{"formula": "hexafluorobutadiene adsorbed on TiN(111), with a full layer of NH in the places of the next N", "case": "molecular adsorption, coverage 1.08 nm⁻²", "xc": "vdW-DF2", "remark": "not checked against measurements; an idealized termination", "adsorption energy (negative if bound) [eV]": -0.40}